TPSS gives HgCdCs2Cl6 (Fm-3m) an energy of formation of -1.35 eV/atom. DFT (LDA) gives the (100) surface of NbSiAs (P4/nmm) (8.8 Å film) a work function of 4.76 eV. DFT-PBEsol gives the (010) surface of HfSnO4 (P21/c) (4.8 Å film) an ionization energy of 7.79 eV. DFT-r2SCAN predicts that MoNbCSi (P3m1) has a lattice constant a of 3.001 Å and a lattice constant c of 6.774 Å. DFT-PBEsol predicts that Ag2BaAs2 (I4/mmm) has a density of states within about 0.2 eV of the Fermi level of 0.413 states/eV per atom. PET-MAD-S 1.6 (machine-learned potential) gives Ga3InAl2P6 (Cm) a bulk modulus of 75 GPa. DFT-r2SCAN gives HgCdTe2 (P3m1) (remark: doubtful: it includes the strain energy of another functional's geometry) an energy of formation of -0.36 eV/atom. DFT-PBEsol gives TaGe2Sb (R3m) a lattice constant a of 3.671 Å, a lattice constant c of 20.73 Å, a density of 9.221 g/cm³, a mean distance to the nearest neighbour of 2.635 Å and a shortest distance between two atoms of 2.543 Å. PET-OMat-S (machine-learned potential) gives wurtzite CdTe (10-10) (15.7 Å thick film) a surface energy of 0.17 J/m2. DFT-PBE gives In2YGdO6 (Cm) a volume of 14.7 Å³/atom. DFT-PBE gives a neutral vacancy on the Pt sublattice in post-perovskite PtCaO3 (30-atom host supercell) a net spin moment of the cell of 1.93 μB and a largest spin moment on one atom of 0.224 μB. PET-OMat-S (machine-learned potential) predicts that wurtzite SnC has a volume of 16.4 Å³/atom.